DFT results

Crystal, Case, Theory, Remark, NQCC C_Q for ¹⁷O [MHz], η (EFG)
amorphous Ga-Zn oxide (Ga:Zn = 1:1), "O atom (neighbours Ga at 1.80 Å (which has 4 O), Ga at 1.89 Å (5 O), Zn at 1.99 Å (5 O); 2.7 Å from the defect) at interstitial H (charge -1; as H on metal; nearest metals Ga at 1.6 Å, Ga at 2.5 Å, Zn at 2.7 Å, Ga at 2.8 Å and Zn at 3.0 Å)", r2SCAN, such values missed their lab check; a learned potential made the glass; usually not the lowest form at this charge; includes a lasting rearrangement of the glass, 4.09, 0.72